According to SCAN, Zr$_{3}$Pt$_{2}$NiSi$_{3}$ [Imm2, orthorhombic] (cell parameters taken from Ti$_{3}$Pt$_{2}$NiSi$_{3}$) has a calculated band gap of 1.14 eV.
At the rev-vdW-DF2 level, PdTe$_{6}$Br$_{2}$ [P$\bar{1}$, triclinic] shows a mass density of 6.321 g/cm^3, a mean nearest-neighbour distance of 2.724 Å, a b lattice parameter of 8.620 Å, a lattice parameter c of 8.660 Å and a mean radius of the first coordination shell around the tellurium site of 2.967 Å.